{"compound": "AlN", "system": "Sb_N center, charge +3, spin 3/2, about C3v symmetry, nucleus: Al with 3 N at 1.82 to 1.83 Å and 1 Sb at 2.55 Å, 2.55 Å from the atom with the most spin, mean of 3 alike", "method": "r²SCAN on HSE06 geometries", "remark": "the ground state is unsure; the isotropic part lacks core polarization", "²⁷Al Fermi contact coupling A_iso [MHz]": -4.46, "²⁷Al dipolar hyperfine coupling b (A∥ = a_iso + 2b) [MHz]": 3.97}
{"compound": "θ-Al2O3", "space_group": "C2/m", "system": "H_i–Hf_Al center, charge -1, spin 1/2, on the Al site with 6 O at a mean 1.93 Å, about Cs symmetry, nucleus: Al with 6 O at 1.86 to 2.06 Å, 3.13 Å from the atom with the most spin, mean of 2 alike", "method": "DD-PBE0 on HSE06 geometries", "remark": "the isotropic part lacks core polarization", "²⁷Al Fermi contact coupling A_iso [MHz]": 17.7, "²⁷Al dipolar hyperfine coupling b (A∥ = a_iso + 2b) [MHz]": 0.97}